Relaxed structures from a DFT study of Ni at the Σ13 (431)[-111] symmetric tilt grain boundary in fcc Cu

They can include metastable forms and reference structures, such as a clean host or a free molecule. Learned potentials proposed many of the starting structures, and made any amorphous part.

A slab (Cu203Ni), relaxed in r2SCAN with the first 30 atoms held:
204
Lattice="8.2576 5.2632 0 -2.0644 10.5264 0 0 0 36.46" pbc="T T F"
Cu -0.029 3.389 15.951
Cu 2.035 8.652 15.951
Cu 4.101 13.914 15.951
Cu 2.105 2.071 16.213
Cu 4.17 7.334 16.213
Cu 6.234 12.597 16.213
Cu 0.033 5.803 16.358
Cu 6.226 5.803 16.358
Cu 2.098 11.066 16.358
Cu -0.005 1.479 17.526
Cu 4.051 5.285 17.508
Cu 2.059 6.742 17.526
Cu -0.078 10.548 17.508
Cu 6.115 10.548 17.508
Cu 4.125 12.004 17.526
Cu 4.105 2.859 17.551
Cu 1.799 4.215 17.596
Cu -0.025 8.122 17.551
Cu 6.169 8.122 17.551
Cu 3.864 9.479 17.596
Cu 5.928 14.742 17.596
Cu 0.005 5.762 18.693
Cu 6.199 5.762 18.693
Cu 2.071 11.025 18.693
Cu 2.086 2.026 18.859
Cu 4.151 7.29 18.859
Cu 6.215 12.553 18.859
Cu -0.052 3.346 19.14
Cu 2.012 8.609 19.14
Cu 4.077 13.871 19.14
Cu 4.17 4.811 6.505
Cu 0.045 10.076 6.512
Cu 6.245 10.069 6.505
Cu 0.026 3.398 6.8
Cu 2.086 8.665 6.803
Cu 4.151 13.926 6.814
Cu 2.085 1.977 7.106
Cu 4.141 7.235 7.101
Cu 6.208 12.493 7.101
Cu 0.024 5.82 7.396
Cu 6.212 5.81 7.415
Cu 2.09 11.087 7.402
Cu 2.078 4.393 7.729
Cu 4.142 9.658 7.73
Cu 6.199 14.915 7.742
Cu 4.143 2.954 8.077
Cu 0.002 8.21 8.065
Cu 6.199 8.206 8.063
Cu 0.009 1.538 8.408
Cu 2.073 6.798 8.409
Cu 4.135 12.072 8.418
Cu 4.141 5.407 8.824
Cu 0.001 10.68 8.824
Cu 6.194 10.678 8.82
Ni 6.212 3.983 9.149
Cu 0.019 3.987 9.159
Cu 2.081 9.25 9.162
Cu 2.081 2.583 9.521
Cu 4.144 7.841 9.517
Cu 6.194 13.113 9.515
Cu 0.025 6.425 9.845
Cu 6.221 6.413 9.846
Cu 2.09 11.687 9.85
Cu 2.088 5.009 10.21
Cu 4.149 10.271 10.21
Cu 6.203 15.53 10.205
Cu 4.154 3.584 10.531
Cu 0.01 8.843 10.533
Cu 6.208 8.841 10.531
Cu 0.022 2.168 10.908
Cu 2.086 7.433 10.91
Cu 4.149 12.705 10.901
Cu 4.157 6.024 11.254
Cu 0.024 11.284 11.253
Cu 6.22 11.288 11.252
Cu 0.024 4.594 11.589
Cu 6.215 4.59 11.574
Cu 2.086 9.857 11.591
Cu 2.077 3.185 11.972
Cu 4.139 8.448 11.973
Cu 6.202 13.712 11.973
Cu 0.032 7.028 12.299
Cu 6.225 7.027 12.297
Cu 2.097 12.293 12.297
Cu 0.039 0.353 12.669
Cu 2.104 5.617 12.67
Cu 4.169 10.883 12.667
Cu 4.142 4.18 12.953
Cu 0.011 9.44 12.955
Cu 6.205 9.442 12.952
Cu 0.018 2.778 13.397
Cu 2.083 8.042 13.399
Cu 4.148 13.306 13.396
Cu 2.107 1.384 13.716
Cu 4.172 6.648 13.716
Cu 6.236 11.911 13.716
Cu 0.046 5.195 14.009
Cu 6.239 5.195 14.005
Cu 2.111 10.46 14.009
Cu 2.052 3.8 14.468
Cu 4.117 9.065 14.468
Cu 6.181 14.327 14.467
Cu 0.03 7.641 14.774
Cu 6.223 7.641 14.773
Cu 2.095 12.905 14.772
Cu 0.075 0.946 15.132
Cu 2.14 6.21 15.132
Cu 4.203 11.474 15.131
Cu 4.163 4.748 15.293
Cu 0.033 10.011 15.294
Cu 6.226 10.012 15.293
Cu 4.115 4.694 19.724
Cu -0.014 9.957 19.724
Cu 6.179 9.957 19.724
Cu 0.04 0.892 19.914
Cu 2.105 6.155 19.914
Cu 4.169 11.418 19.914
Cu 0.002 7.591 20.292
Cu 6.196 7.591 20.292
Cu 2.066 12.854 20.292
Cu 2.021 3.752 20.602
Cu 4.086 9.015 20.602
Cu 6.15 14.278 20.602
Cu 0.004 5.144 21.045
Cu 6.197 5.144 21.045
Cu 2.068 10.407 21.045
Cu 2.072 1.325 21.339
Cu 4.137 6.588 21.339
Cu 6.201 11.852 21.339
Cu -0.01 2.722 21.667
Cu 2.055 7.985 21.667
Cu 4.119 13.248 21.667
Cu 4.11 4.128 22.088
Cu -0.019 9.391 22.088
Cu 6.174 9.391 22.089
Cu 0.003 0.299 22.385
Cu 2.068 5.562 22.385
Cu 4.132 10.825 22.384
Cu -0.003 6.975 22.758
Cu 6.19 6.975 22.758
Cu 2.061 12.238 22.758
Cu 2.046 3.13 23.089
Cu 4.111 8.393 23.089
Cu 6.175 13.656 23.09
Cu -0.01 4.54 23.465
Cu 6.183 4.54 23.465
Cu 2.054 9.803 23.465
Cu 4.121 5.967 23.801
Cu -0.008 11.23 23.801
Cu 6.186 11.23 23.801
Cu -0.01 2.119 24.143
Cu 2.055 7.382 24.143
Cu 4.119 12.645 24.143
Cu 4.113 3.531 24.515
Cu -0.016 8.795 24.515
Cu 6.177 8.795 24.515
Cu 2.052 4.953 24.848
Cu 4.117 10.216 24.848
Cu 6.181 15.479 24.848
Cu -0.011 6.368 25.208
Cu 6.182 6.368 25.208
Cu 2.053 11.631 25.208
Cu 2.047 2.519 25.556
Cu 4.111 7.782 25.556
Cu 6.176 13.045 25.556
Cu -0.019 3.936 25.914
Cu 6.175 3.935 25.914
Cu 2.046 9.199 25.914
Cu 4.11 5.359 26.257
Cu -0.019 10.622 26.257
Cu 6.175 10.622 26.257
Cu -0.012 1.515 26.605
Cu 2.053 6.778 26.605
Cu 4.117 12.041 26.605
Cu 4.106 2.929 26.952
Cu -0.023 8.193 26.952
Cu 6.17 8.193 26.952
Cu 2.044 4.339 27.289
Cu 4.108 9.602 27.289
Cu 6.173 14.866 27.289
Cu -0.037 5.762 27.641
Cu 6.157 5.762 27.641
Cu 2.028 11.025 27.641
Cu 2.031 1.886 28.056
Cu 4.095 7.149 28.056
Cu 6.16 12.412 28.056
Cu -0.035 3.298 28.392
Cu 2.03 8.561 28.392
Cu 4.094 13.825 28.392
Cu 4.102 4.742 28.735
Cu -0.027 10.005 28.735
Cu 6.167 10.005 28.735
Cu -0.019 0.907 29.057
Cu 2.046 6.17 29.056
Cu 4.11 11.433 29.057
Cu -0.026 7.585 29.364
Cu 6.167 7.585 29.364
Cu 2.038 12.848 29.364
Cu 2.045 3.752 29.655
Cu 4.11 9.016 29.655
Cu 6.174 14.279 29.655
Cu 0.009 5.157 29.958
Cu 6.202 5.157 29.958
Cu 2.073 10.421 29.958

A slab (Cu203Ni), relaxed in r2SCAN with the first 30 atoms held:
204
Lattice="8.2576 5.2632 0 -2.0644 10.5264 0 0 0 36.46" pbc="T T F"
Cu -0.029 3.389 15.951
Cu 2.035 8.652 15.951
Cu 4.101 13.914 15.951
Cu 2.105 2.071 16.213
Cu 4.17 7.334 16.213
Cu 6.234 12.597 16.213
Cu 0.033 5.803 16.358
Cu 6.226 5.803 16.358
Cu 2.098 11.066 16.358
Cu -0.005 1.479 17.526
Cu 4.051 5.285 17.508
Cu 2.059 6.742 17.526
Cu -0.078 10.548 17.508
Cu 6.115 10.548 17.508
Cu 4.125 12.004 17.526
Cu 4.105 2.859 17.551
Cu 1.799 4.215 17.596
Cu -0.025 8.122 17.551
Cu 6.169 8.122 17.551
Cu 3.864 9.479 17.596
Cu 5.928 14.742 17.596
Cu 0.005 5.762 18.693
Cu 6.199 5.762 18.693
Cu 2.071 11.025 18.693
Cu 2.086 2.026 18.859
Cu 4.151 7.29 18.859
Cu 6.215 12.553 18.859
Cu -0.052 3.346 19.14
Cu 2.012 8.609 19.14
Cu 4.077 13.871 19.14
Cu 4.174 4.768 6.514
Cu 0.049 10.093 6.51
Cu 6.251 10.063 6.501
Cu 0.035 3.396 6.798
Cu 2.085 8.676 6.802
Cu 4.123 13.897 6.81
Cu 2.113 1.996 7.104
Cu 4.136 7.223 7.098
Cu 6.197 12.489 7.099
Cu 0.024 5.816 7.399
Cu 6.212 5.807 7.393
Cu 2.093 11.113 7.395
Cu 2.087 4.389 7.739
Cu 4.144 9.653 7.723
Cu 6.198 14.907 7.72
Ni 4.136 2.957 8.106
Cu -0.001 8.212 8.056
Cu 6.199 8.2 8.054
Cu 0.013 1.528 8.391
Cu 2.068 6.802 8.408
Cu 4.125 12.062 8.418
Cu 4.131 5.408 8.822
Cu 0.002 10.681 8.819
Cu 6.193 10.672 8.817
Cu 0.019 3.981 9.158
Cu 6.2 3.981 9.159
Cu 2.08 9.256 9.156
Cu 2.085 2.582 9.516
Cu 4.142 7.843 9.512
Cu 6.202 13.105 9.512
Cu 0.026 6.424 9.843
Cu 6.224 6.423 9.84
Cu 2.089 11.692 9.845
Cu 2.083 5.01 10.212
Cu 4.147 10.269 10.21
Cu 6.211 15.532 10.203
Cu 4.141 3.58 10.534
Cu 0.013 8.844 10.528
Cu 6.208 8.842 10.528
Cu 0.024 2.166 10.904
Cu 2.087 7.435 10.907
Cu 4.149 12.695 10.913
Cu 4.158 6.024 11.252
Cu 0.027 11.285 11.252
Cu 6.22 11.285 11.25
Cu 0.023 4.592 11.587
Cu 6.217 4.594 11.588
Cu 2.087 9.858 11.589
Cu 2.074 3.184 11.973
Cu 4.141 8.447 11.971
Cu 6.204 13.71 11.97
Cu 0.033 7.027 12.296
Cu 6.227 7.028 12.296
Cu 2.096 12.291 12.3
Cu 0.041 0.352 12.668
Cu 2.105 5.617 12.669
Cu 4.169 10.879 12.67
Cu 4.142 4.178 12.954
Cu 0.012 9.439 12.953
Cu 6.207 9.441 12.952
Cu 0.019 2.777 13.398
Cu 2.084 8.041 13.397
Cu 4.148 13.305 13.399
Cu 2.108 1.382 13.716
Cu 4.173 6.647 13.716
Cu 6.237 11.909 13.715
Cu 0.047 5.195 14.009
Cu 6.241 5.196 14.009
Cu 2.111 10.458 14.011
Cu 2.053 3.8 14.467
Cu 4.117 9.063 14.467
Cu 6.182 14.326 14.466
Cu 0.031 7.64 14.772
Cu 6.224 7.641 14.772
Cu 2.095 12.905 14.774
Cu 0.075 0.945 15.132
Cu 2.14 6.209 15.132
Cu 4.204 11.472 15.132
Cu 4.162 4.748 15.293
Cu 0.033 10.009 15.294
Cu 6.226 10.011 15.293
Cu 4.114 4.694 19.724
Cu -0.014 9.958 19.724
Cu 6.179 9.957 19.724
Cu 0.04 0.892 19.914
Cu 2.104 6.156 19.914
Cu 4.169 11.419 19.914
Cu 0.002 7.591 20.292
Cu 6.195 7.591 20.292
Cu 2.066 12.854 20.293
Cu 2.021 3.752 20.602
Cu 4.085 9.015 20.602
Cu 6.15 14.278 20.602
Cu 0.003 5.144 21.045
Cu 6.196 5.144 21.045
Cu 2.068 10.407 21.045
Cu 2.071 1.325 21.34
Cu 4.136 6.588 21.339
Cu 6.2 11.852 21.339
Cu -0.01 2.722 21.667
Cu 2.054 7.985 21.668
Cu 4.118 13.248 21.667
Cu 4.109 4.128 22.089
Cu -0.019 9.391 22.088
Cu 6.174 9.391 22.088
Cu 0.003 0.299 22.385
Cu 2.067 5.563 22.385
Cu 4.132 10.826 22.385
Cu -0.003 6.975 22.758
Cu 6.19 6.975 22.758
Cu 2.061 12.238 22.759
Cu 2.046 3.13 23.09
Cu 4.11 8.393 23.089
Cu 6.175 13.657 23.089
Cu -0.011 4.541 23.465
Cu 6.182 4.541 23.464
Cu 2.053 9.804 23.465
Cu 4.12 5.967 23.801
Cu -0.008 11.23 23.801
Cu 6.185 11.23 23.801
Cu -0.01 2.119 24.143
Cu 2.054 7.383 24.143
Cu 4.118 12.646 24.143
Cu 4.112 3.532 24.515
Cu -0.017 8.795 24.515
Cu 6.176 8.795 24.515
Cu 2.051 4.954 24.848
Cu 4.116 10.216 24.848
Cu 6.18 15.48 24.848
Cu -0.012 6.368 25.208
Cu 6.181 6.368 25.208
Cu 2.052 11.632 25.208
Cu 2.046 2.519 25.556
Cu 4.11 7.782 25.556
Cu 6.175 13.046 25.556
Cu -0.019 3.936 25.914
Cu 6.174 3.936 25.914
Cu 2.045 9.199 25.914
Cu 4.109 5.359 26.257
Cu -0.02 10.623 26.257
Cu 6.174 10.623 26.257
Cu -0.013 1.515 26.605
Cu 2.051 6.779 26.605
Cu 4.116 12.042 26.605
Cu 4.105 2.93 26.952
Cu -0.024 8.193 26.952
Cu 6.169 8.193 26.952
Cu 2.043 4.34 27.289
Cu 4.107 9.603 27.289
Cu 6.172 14.867 27.289
Cu -0.038 5.763 27.641
Cu 6.156 5.763 27.641
Cu 2.027 11.026 27.641
Cu 2.03 1.887 28.056
Cu 4.094 7.15 28.056
Cu 6.159 12.413 28.056
Cu -0.036 3.299 28.392
Cu 2.029 8.562 28.392
Cu 4.093 13.825 28.392
Cu 4.101 4.743 28.735
Cu -0.028 10.006 28.735
Cu 6.166 10.006 28.735
Cu -0.02 0.907 29.056
Cu 2.045 6.171 29.057
Cu 4.109 11.434 29.057
Cu -0.027 7.586 29.364
Cu 6.166 7.586 29.363
Cu 2.037 12.849 29.364
Cu 2.044 3.753 29.655
Cu 4.109 9.016 29.655
Cu 6.173 14.28 29.655
Cu 0.008 5.158 29.958
Cu 6.201 5.158 29.958
Cu 2.073 10.421 29.959
